| Crystal | Case | Functional | Remark | Core-level Hf 4f7/2 binding energy (from the vacuum level of the adsorbate-free surface, calibrated to one measured line) [eV] |
|---|---|---|---|---|
| hydroxylated monoclinic HfO2(-111), with 2.3 terminal OH and 2.3 bridging OH per nm² | surface Hf atom (bonded to 5 O, and to O of the adsorbate; 1.5 Å below the adsorbate-free surface's top heavy atom) beside intact adsorbed butanal, coverage 0.76 per nm² | PBEsol ΔSCF on r²SCAN+rVV10 geometries | its lab check passed, but had no case like this; its calibration, in a metal, may not carry over; a bond of the surface opens; less sure for a transition metal in a compound | 20.83 |